alpha-cristobalite SiO$_2$ (101) surface carrying 4.9 × 10¹⁴ single silanols/cm², band of the Si-O stretch of OH bonded to Si (mixed with the motion of the slab's own bonds; bend of OH bonded to Si; 7 modes per cell) at the reacting site after the step O-H* + RuCpEt(CO)2 → O-Ru(C5H5)(CO)2* + C2H6, simulation cell of 1.6 nm² / rev-vdW-DF2 (remark: the product may have lower forms) / mean length of the bonds involved in the stretch 1.643 Å
(0001) surface of β-Si$_3$N$_4$ bearing 6.0 NH$_2$ and 6.0 NH per square nanometer, band of the antisymmetric N-H stretch of NH2 bonded to Si (one mode per cell) at the reacting site after the step N-H* + Hf(NMe2)4 → N-Hf(NMe2)3* + HNMe2, simulation cell of 1.5 nm² / r2SCAN+rVV10 (remark: the product may have lower forms) / mean length of the bonds involved in the stretch 1.013 Å / Cartesian harmonic force constant k coupling the two atoms along their bond 41.3 eV/Å²
a-InGaZnO$_4$ (6.9 OH/nm²), band of the symmetric Mo-O stretch of O bonded to Mo (one mode per cell) at the reacting site after the step O-H* + MoO2Cl2 → O-MoO2Cl* + HCl, simulation cell of 1.2 nm² / rev-vdW-DF2 (remark: one small patch, and a learned potential made the glass; the product may have lower forms) / mean length of the bonds involved in the stretch 1.708 Å
Si$_{0.5}$Ge$_{0.5}$(100) in which the dimer Si carries OH and the dimer Ge carries H, alternating sides along the row, band of the symmetric Hf-Cl stretch of Cl bonded to Hf (one mode per cell) at the reacting site after the step O-H* + HfCl4 → O-HfCl3* + HCl, simulation cell of 1.2 nm² / r2SCAN+rVV10 (remark: one random arrangement of the alloy; the product may have lower forms) / mean length of the bonds involved in the stretch 2.329 Å / Cartesian harmonic force constant k coupling the two atoms along their bond 14.5 eV/Å²
hydroxyl-terminated α-Al$_2$O$_3$(0001) (15.3 μ-OH/nm²), band of the C-C stretch of CH bonded to two C (mixed with the bend of CH bonded to two C; the highest in wavenumber of 3 such; 2 modes per cell) at the reacting site after the step O-H* + SiPh(OMe)3 → O-SiPh(OMe)2* + MeOH, simulation cell of 1.4 nm² / rev-vdW-DF2 (remark: the product may have lower forms) / mean length of the bonds involved in the stretch 1.400 Å
pristine Mo(110) slab, band of the C-H stretch of CH bonded to two C and O (one mode per cell) at the reacting site after the step AlMe2(OiPr) → AlMe(OiPr)* + Me*, simulation cell of 1.1 nm² / rev-vdW-DF2 (remark: the product may have lower forms) / mean length of the bonds involved in the stretch 1.123 Å
TiN(111), with a full layer of O in the places of the next N, band of the symmetric Ti-O stretch of O bonded to three Ti (the higher in wavenumber of 2 such; one mode per cell), 0.9 nm² cell / rev-vdW-DF2 (remark: an idealized termination) / mean length of the bonds involved in the stretch 1.963 Å
Ge(100)-2×1 saturated with one SH and one H per dimer (SH groups aligned on one side of the row), band of the antisymmetric N-C stretch of CH3 bonded to N (3 modes per cell) at the reacting site after the step S-H* + Hf(NMe2)4 → S-Hf(NMe2)3* + HNMe2, simulation cell of 1.3 nm² / PBEsol (remark: the product may have lower forms) / mean length of the bonds involved in the stretch 1.444 Å
pristine Rh(111) slab, band of the C-H stretch of CH2 bonded to C and two Rh (mixed with the C-H stretch of CH3 bonded to C; the higher in wavenumber of 2 such; one mode per cell) at the reacting site before the step Et* + H* → C2H6 (earlier: C2H6 dissociates at a bond to H), simulation cell of 1.0 nm² / PBEsol / mean length of the bonds involved in the stretch 1.109 Å
bare W(110), band of the antisymmetric C-H stretch of CH2 bonded to C and S (mixed with the antisymmetric C-H stretch of CH3 bonded to C; one mode per cell) at the reacting site after the step EtSH → SEt* + H* (EtSH dissociates at a bond to H), 1.1 nm² cell / rev-vdW-DF2 (remark: the product may have lower forms) / mean length of the bonds involved in the stretch 1.101 Å
hydroxylated monoclinic HfO2(001), with 7.6 bridging OH per nm², band of the antisymmetric Hf-O stretch of OH bonded to two Hf (mixed with the bend of OH bonded to two Hf; one mode per cell) at the reacting site after the step O-H* + (O)2HfCl2* → (O)3HfCl* + HCl (earlier: HfCl4 binds at O-H and loses Cl as HCl, then the grafted group loses Cl as HCl to another O-H; one surface proton had also moved), 1.1 nm² cell / rev-vdW-DF2 (remark: the product may have lower forms) / mean length of the bonds involved in the stretch 2.176 Å
bare β-Ga2O3(010), band of the antisymmetric Ga-N stretch of N bonded to two C and two Ga (mixed with the skeletal bend at N bonded to two C and two Ga; skeletal bend at Ga bonded to N and three O; one mode per cell) at the reacting site after the step SiMe3(NMe2) → SiMe3* + NMe2*, 1.4 nm² cell / r2SCAN+rVV10 (remark: the product may have lower forms) / mean length of the bonds involved in the stretch 2.021 Å / Cartesian harmonic force constant k coupling the two atoms along their bond 5.9 eV/Å² / fraction of the band's vibrational character from the assigned motion 24 %